Simulation summary

At the harmonic transition-state theory on rev-vdW-DF2 level, the reaction Al(CH3CH(CH2)CH3)2F* → Al(CH3CH(CH2)CH3)F* + CH3CH(CH2)CH3* on Al-terminated Ni2Al3(10-11) (remark: this method missed its lab check on barriers) shows a log10(k_f/s⁻¹) at 200 °C of 6.6, a log10(k_f/s⁻¹) at 300 °C of 7.6, a log10(k_f/s⁻¹) at 400 °C of 8.3, a log10 of the site-normalized backward rate constant in s⁻¹ at unit coverages, 300 °C of 5.6 and a log10 of the probability of reaction per surface impingement from the gas at 300 °C of 0.0. According to rev-vdW-DF2, SiHI₂ adsorbed on silicon-terminated PtSi(011) (lattice axes b < a < c) with a precoverage of 17.7 Pt per nm² (A = 1.58 nm²) (remark: a pose with a barely broken bond is lower; an adsorbed state may be short-lived) has a sum of net atomic Bader charges over the adsorbate of 0.76 e, a work-function difference between the surface with and without the adsorbate of -0.29 eV and a highest harmonic wavenumber of the adsorbate of 2094 cm⁻¹. According to PBEsol on HSE06 geometries, N on O's site next to O on N's site in Si2N2O [Cmc21] (charge -1, spin 1/2, about C1 symmetry, nucleus: O with 2 Si at 1.62 Å, 3.5 Å from the atom with the most spin) (remark: this charge is never the stable one) has an isotropic hyperfine parameter a for ¹⁷O of -7.70 MHz, an anisotropic ¹⁷O hyperfine coupling constant b (A∥ = a + 2b) of -1.31 MHz, a C_Q(¹⁷O) of -5.14 MHz and a spin-up minus spin-down electron count in the atom's Voronoi cell of 0.038 electrons. At the rev-vdW-DF2 level, the reaction Co(Me-amd)2(g) + 8 N2O(g) → Co(s) + 4 CO2(g) + 4 HCN(g) + 7 H2(g) + 8 N2(g) (Me-amd: N,N'-dimethylacetamidinate) (remark: this method missed its lab check, putting depositions too far uphill) shows an electronic energy of reaction of -11.48 eV, a Gibbs free energy of reaction at 200 °C and 1 bar partial pressure of each gas of -22.59 eV, a Gibbs free energy of reaction at 300 °C and 1 bar partial pressure of each gas of -24.47 eV and a Gibbs free energy of reaction at 400 °C and 1 bar partial pressure of each gas of -26.39 eV. According to r²SCAN+rVV10 on rev-vdW-DF2 geometries, an ordered monolayer of the phosphonic acid C10H6F17O3P (R-PO(OH)2 → RPO3H* + H*, R = 1H,1H,2H,2H-perfluorodecyl, H* on a surface anion) on bare MgO(100) (2.84 molecules per nm², 1 per cell) (remark: this kind of calculation missed its lab check; such changes were mostly too negative) has a work function shift ΔΦ on coating (vacuum-level step, excluding band bending) of 1.20 eV. According to r²SCAN+rVV10//rev-vdW-DF2, the dissociation of SiF₂I* into SiF₂* and I* on the Si-terminated HfSi(210) surface (lattice parameters b < c < a) (remark: the same calculation in rev-vdW-DF2 missed its lab check) has an activation energy from the adsorbed reactant of 0.11 eV. According to collision-limit rate theory on CCSD(T)//ωB97X-D3(BJ), the gas-phase ligand exchange HfH3F + BH3 → HfH4 + BH2F (remark: not checked against measurements; no saddle was found, and the real rate may be far lower; the pair may be trapped as a complex) has a base-10 logarithm of an upper limit to the limiting high-pressure rate constant k_∞ in cm³ molecule⁻¹ s⁻¹ at 100 °C of -24.7, a base-10 logarithm of an upper limit to the limiting high-pressure rate constant k_∞ in cm³ molecule⁻¹ s⁻¹ at 200 °C of -21.4, a base-10 logarithm of an upper limit to the limiting high-pressure rate constant k_∞ in cm³ molecule⁻¹ s⁻¹ at 300 °C of -19.3 and a base-10 logarithm of an upper limit to the limiting high-pressure rate constant k_∞ in cm³ molecule⁻¹ s⁻¹ at 400 °C of -17.8. According to LDA on PBEsol geometries, randomly placed interstitial C atoms in NiSi [Pnma] (12.0 per 100 lattice sites, begun on the site that a learned potential chose) (remark: the interstitials may not be on their most stable site; the lattice partly rebuilt itself on relaxing; a cell changed shape, which a film might not allow) has a per-interstitial energy change if relaxed from the site found by a DFT search instead of -0.04 eV.